With r²SCAN0, we obtain for monoclinic Mg2Ge2P3As (Pm, No. 6) (-2% [001] uniaxial strain) an E_strained − E_unstrained of 2.467 meV per atom and a uniaxial normal stress (compression negative) of -1.761 GPa. Calculations on Sr3Sb2P (P-62m) (+1.2% shear strain between [1-100] and [11-20]) with r2SCAN meta-GGA yield an E_strained − E_unstrained of 0.301 meV per atom and a τ of 0.234 GPa. Calculations on rhombohedral In2Ag3Cu3 (R-3m, No. 166) (biaxially strained by +3% in the (10-10) plane) with PET-OMat-S (machine-learned potential) yield an E_strained − E_unstrained of 8.923 meV per atom and a mean biaxial stress (tension positive) of 2.868 GPa. With MACE-MPA-0 (machine-learned potential), we obtain for Ti5Co6Ni (Immm) (+2.25% shear strain between [010] and [100]) an E_strained − E_unstrained of 1.500 meV per atom and a τ of 1.681 GPa. Calculations on tetragonal PbGaPt2Ca (P4/nmm, No. 129) ((001) plane strained biaxially by -2.4%, remaining dimensions unchanged) with PET-MAD-S 1.6 (machine-learned potential) yield an E_strained − E_unstrained of 13.02 meV per atom and a mean biaxial stress (tension positive) of -4.310 GPa. With rev-vdW-DF2, we obtain for trigonal Mo3SnS7Te (P3m1, No. 156) (shear strain of +1.5% between the [1-100] and [0001] directions) an E_strained − E_unstrained of 0.055 meV per atom and a τ of 0.096 GPa. With EAM (force field), we obtain for trigonal W7Ti2 (P-3m1, No. 164) (+3.6% [1-100] uniaxial strain) an E_strained − E_unstrained of 19.77 meV per atom and a uniaxial normal stress (compression negative) of 10.52 GPa. With PET-OMat-S (machine-learned potential), we obtain for orthorhombic Ti3Nb2ZrGe2Si (Amm2, No. 38) (biaxially strained by +1.2% in the (010) plane) an E_strained − E_unstrained of 3.956 meV per atom and a mean biaxial stress (tension positive) of 2.978 GPa. Calculations on W3Mo2 (Fmmm) (+0.75% uniaxial strain along [001]) with DFT (PBEsol) (remark: doubtful) yield an E_strained − E_unstrained of 0.995 meV per atom. With PET-OMAD-S (machine-learned potential), we obtain for trigonal Pd2CoTi2Si4 (P-3m1, No. 164) (+1.6% [11-20] uniaxial strain, lateral dimensions fixed) an E_strained − E_unstrained of 2.785 meV per atom and a uniaxial normal stress (compression negative) of 3.575 GPa. With DFT (PBEsol), we obtain for triclinic CsGeTaS5 (P-1, No. 2) ((001) plane strained biaxially by +3.6%, remaining dimensions unchanged) an E_strained − E_unstrained of 8.364 meV per atom and a mean biaxial stress (tension positive) of 1.489 GPa. With rev-vdW-DF2, we obtain for trigonal GaAs5Se6Te3 (P3m1, No. 156) ((0001) plane strained biaxially by +3%, remaining dimensions unchanged) an E_strained − E_unstrained of 15.70 meV per atom and a mean biaxial stress (tension positive) of 3.266 GPa.